Computed values

CuInSn (F-43m, no. 216) was studied in HSE06, where its E<sub>form</sub> equals -0.03 eV/atom. SbGaSeTe<sub>2</sub> (R3m, no. 160) was studied in r2SCAN+D3(BJ), where its E<sub>form</sub> equals -0.24 eV/atom. NbCd3 (Pm-3m) was studied in r2SCAN, where its E<sub>form</sub> equals 0.11 eV/atom. VTe<sub>3</sub> (Cmcm, no. 63) was studied in LDA (remark: doubtful: it includes the strain energy of another functional's geometry), where its E<sub>form</sub> equals -0.23 eV/atom.